Task: estimate the r2SCAN result for BaSrIn₂Al₂Te₈ (space group P422, #89).
Answer: volume 37 Å3/atom

Task: estimate the PET-MAD-S 1.6 (machine-learned potential) result for Mg₂AgF₅ (space group Cmcm, #63).
Answer: volume 12 Å3/atom

Q: What does PET-OMAD-S (machine-learned potential) give for Sn₂GeSi (space group Pm, #6)?
A: The volume is 27 Å3/atom.

Q: What does r2SCAN give for Ir₃S₂Te₄ (space group C2/m, #12)?
A: The volume is 22 Å3/atom.